Compound, Space group, Functional, Result
Ca4As3, Pbam, r²SCAN+rVV10, hole effective mass along a 0.40 mₑ; hole effective mass along the c axis 1.5 mₑ; hole effective mass along [010] 1.6 mₑ
orthorhombic SnSrS3, No. 63, r²SCAN, hole effective mass along a 0.50 mₑ; hole effective mass along the c axis 1.9 mₑ; hole effective mass along [010] 3.2 mₑ
InSiAs, Imm2, r²SCAN+rVV10, hole effective mass along a 0.10 mₑ; hole effective mass along the c axis 0.44 mₑ; hole effective mass along [010] 2.1 mₑ
rhombohedral ScNa3K3Br8, No. 166, r²SCAN+rVV10, hole effective mass in the ab plane 13 mₑ
monoclinic ScCuSrTe3, No. 11, r²SCAN+rVV10, hole effective mass along [010] 0.23 mₑ; hole mass 11° off [101] 1.1 mₑ; hole mass 6° off [10−1] 6.3 mₑ
triclinic WErO4Br, No. 2, r²SCAN, hole effective mass along a 0.39 mₑ
monoclinic AcYTl2Se4, No. 10, r²SCAN+rVV10, effective mass of holes at 3° to the ab-plane normal 0.21 mₑ; hole mass transverse to that direction 0.45 mₑ
ZrAs2O7, Pnnm, r²SCAN, hole effective mass along the c axis 1.6 mₑ; hole effective mass along [010] 4.9 mₑ; hole effective mass along a 8.5 mₑ
tetragonal AlGa2Ag3Se6, No. 82, r²SCAN, hole effective mass in the ab plane 1.1 mₑ; hole effective mass along the c axis 0.50 mₑ
monoclinic AuSiAs, No. 5, r²SCAN, hole eff. mass (14° from c) 0.097 mₑ; hole effective mass along [010] 0.42 mₑ; m_h at 14° to the (100) plane normal 1.9 mₑ
monoclinic In8Ba8O19, No. 8, r²SCAN, hole effective mass along [010] 6.2 mₑ; hole mass 22° off [10−1] 6.6 mₑ; hole mass 21° off [101] 29 mₑ
monoclinic InNaP2O7, No. 5, r²SCAN, effective mass of holes at 10° to the ab-plane normal 1.9 mₑ; hole effective mass along [010] 4.6 mₑ; hole effective mass m_h* at 10° from [100] 12 mₑ
trigonal PbLi2F6, No. 162, r²SCAN, hole effective mass in the ab plane 13 mₑ; hole effective mass along the c axis 4.8 mₑ
monoclinic OsSrO3, No. 12, r²SCAN, hole eff. mass (14° from c) 5.2 mₑ; hole effective mass along [010] 8.3 mₑ; m_h at 14° to the (100) plane normal 13 mₑ
trigonal SnGaRbF6, No. 143, r²SCAN, hole effective mass in the ab plane 1.8 mₑ; hole effective mass along the c axis 13 mₑ
monoclinic V2Co2MgO8, No. 6, r²SCAN+U, hole mass 5° off [101] 2.3 mₑ; hole mass 5° off [10−1] 20 mₑ; hole effective mass along [010] 31 mₑ
C14H24LiP, P-1, r²SCAN+rVV10, m_h at 27° to the (100) plane normal 8.5 mₑ; hole eff. mass (20° from c) 24 mₑ
orthorhombic CdBi2GeO6, No. 60, r²SCAN, hole effective mass along the c axis 1.3 mₑ; hole effective mass along [010] 6.4 mₑ; hole effective mass along a 6.5 mₑ
BeGa2Te4, I-4, r²SCAN+rVV10, hole effective mass in the ab plane 0.40 mₑ; hole effective mass along the c axis 0.51 mₑ
monoclinic VCuCsCl6, No. 5, r²SCAN+U+rVV10, hole effective mass m_h* at 6° from [100] 11 mₑ
trigonal Nb3IBr7, No. 156, r²SCAN+rVV10, hole effective mass in the ab plane 6.6 mₑ; hole effective mass along the c axis 17 mₑ
hexagonal ReAmH9, No. 194, r²SCAN, hole effective mass in the ab plane 1.8 mₑ; hole effective mass along the c axis 1.9 mₑ
monoclinic Np3KO9, No. 6, r²SCAN, hole effective mass along [010] 1.4 mₑ; hole mass 5° off [101] 39 mₑ
monoclinic AgLaTe2, No. 14, r²SCAN+rVV10, hole mass 7° off [10−1] 0.38 mₑ; hole effective mass along [010] 1.0 mₑ; hole mass 11° off [101] 1.7 mₑ
tetragonal GaInLi2S4, No. 82, r²SCAN, hole effective mass in the ab plane 1.2 mₑ; hole effective mass along the c axis 1.1 mₑ
NaH2F3, Pnma, r²SCAN, hole effective mass along [010] 4.3 mₑ; hole effective mass along a 40 mₑ
orthorhombic ZnAg2I4, No. 31, r²SCAN+rVV10, hole effective mass along a 0.79 mₑ; hole effective mass along the c axis 1.9 mₑ; hole effective mass along [010] 2.1 mₑ
Na3La2TiS6, C2/m, r²SCAN, hole effective mass along [010] 7.0 mₑ; hole mass 12° off [101] 23 mₑ
orthorhombic GaCaBa2Te5, No. 36, r²SCAN+rVV10, hole effective mass along [010] 0.93 mₑ; hole effective mass along a 1.9 mₑ; hole effective mass along the c axis 2.2 mₑ
Ca2GeTe3, Immm, r²SCAN+rVV10, hole effective mass along [010] 0.069 mₑ; hole effective mass along a 1.9 mₑ; hole effective mass along the c axis 5.3 mₑ
orthorhombic PtSnN4H12Cl6, No. 64, r²SCAN+rVV10, hole effective mass along [010] 19 mₑ
orthorhombic AlBa2SbTe5, No. 62, r²SCAN+rVV10, hole effective mass along [010] 0.86 mₑ; hole effective mass along a 3.8 mₑ; hole effective mass along the c axis 5.7 mₑ